DFT results

r²SCAN run on Ca5MoN5 in Pbcm finished: elastic tensor component C44 = 45.1 GPa, elastic tensor component C55 = 52.6 GPa, elastic tensor component C66 = 49.9 GPa